Compound, Symmetry, System, Theory, Remark, Static dielectric constant ε0, experiment
LiHF2, R-3m, -, r2SCAN, -, 10.5, -
AlCl3, C2/m, -, PBE+D3(BJ), -, 5.6, -
InAlN2, "R3m, #160", -, PBE, doubtful, 11.6, -
AgAsO2, "C2, #5", "uniaxially strained by +1.5% along [001], zero transverse strain", PBEsol, -, 9.2, -
ZrSiO4, Cmmm, -, LDA, -, 25.6, ZrSiO4 (phase not stated): static permittivity = 12.6
C5Si, "P3m1, #156", (0001) in-plane biaxial strain of +0.75%, PBEsol, -, 7.9, -
HfTiO4, "Pmc2_1, #26", (100) in-plane biaxial strain of +0.75%, r2SCAN, -, 15.5, "unstrained HfTiO4 (Pbcn): static permittivity = 33.3 (ceramic, quenched (high) form)"
zinc-blende AlSb, -, -2.4% uniaxial deformation along [110], PBE+D3(BJ), -, 12.9, unstrained AlSb (F-43m): static permittivity = 11 (300 K)